Computed values

1. α-aluminum(III) oxide [R3̄c], nickel interstitial (Niᵢ), direction-averaged, at a neutral defect density of 1e20 cm^-3: HSE06 (partly with r²SCAN force constants) + T-matrix and Boltzmann transport (remark: the same calculation in r2SCAN missed its lab check) lattice thermal conductivity at 300 K with defect scattering from force-constant changes only (defect mass neglected) 26.2 W/(m K)
2. zinc blende ZnTe, tellurium vacancies, q = +2, defect density 1×10²⁰ cm⁻³, without phonon-carrier scattering: HSE06 (partly with r²SCAN force constants) + T-matrix and Boltzmann transport (remark: the same calculation in r2SCAN missed its lab check on dopants that give free carriers; the defect's scattering is probably a little low; a lower structure may have been missed; this charge state may not be the stable one) phonon thermal conductivity k_ph at 300 K for a Casimir length of 20 nm 1.90 W/(m K), phonon thermal conductivity k_ph at 300 K for a Casimir length of 100 nm 3.11 W/(m K), phonon thermal conductivity k_ph at 300 K for a Casimir length of 1000 nm 4.79 W/(m K)
3. w-indium mononitride, lanthanum-on-indium substitution (La_{In}), direction-averaged, at a neutral defect density of 1e20 cm^-3: r²SCAN + T-matrix and Boltzmann transport (remark: this method missed its lab check) phonon thermal conductivity k_ph at 300 K for a Casimir length of 20 nm 10.8 W/(m K), phonon thermal conductivity k_ph at 300 K for a Casimir length of 100 nm 25.4 W/(m K), phonon thermal conductivity k_ph at 300 K for a Casimir length of 1000 nm 47.0 W/(m K)
4. ZnInGaO4 [R3m], Ir on Zn's site, ordered model, charge +3, no free-carrier scattering, 1e20 defects/cm³, averaged over directions: r²SCAN + T-matrix and Boltzmann transport (remark: this method missed its lab check on dopants that give free carriers; the real, disordered material conducts heat much less well) lattice thermal conductivity at 300 K with defect scattering from the mass difference only 18.3 W/(m K)